| formula | symmetry | case | method | low-frequency dielectric constant | experimental value |
|---|---|---|---|---|---|
| SiO$_{2}$ (silicon dioxide) | #82 | - | PBEsol | 3.7 | SiO2 (amorphous, fused silica): static permittivity 3.75 (293 K) |
| rhombohedral perovskite LAO | - | - | PBEsol | 27.0 | static permittivity 24 (rhombohedral perovskite, approximate value) |
| Ba$_{2}$HfO$_{4}$ | #139 | using the Ba$_{2}$GeO$_{4}$ cell parameters | PBEsol | 22.8 | - |
| MgY2SiO6 | I4/m | - | PBEsol | 27.5 | - |